{"formula": "Cu(Pd) solid solution", "xc": "r2SCAN", "dγ_SF/dc [mJ/m² per at.%]": 1.20, "SFE of the pure metal [mJ/m²]": 51.1, "volume misfit of the solute atom [Å3]": 4.03}
{"formula": "Cu(Pt) solid solution", "xc": "r2SCAN", "dγ_SF/dc [mJ/m² per at.%]": 1.49, "SFE of the pure metal [mJ/m²]": 51.1, "volume misfit of the solute atom [Å3]": 4.86}